Calculated properties

- GaFe₆ (space group R-3m), (01-15) surface plane: r2SCAN work function 3.84 eV